Computed values

DFT-r2SCAN gives Ti8Si2CN3 [Cm] a density of 4.784 g/cm³, a mean distance to the nearest neighbour of 2.147 Å, a lattice constant a of 10.19 Å, a lattice constant b of 3.144 Å, a lattice constant c of 10.68 Å and a β of the conventional cell of 90.15 °.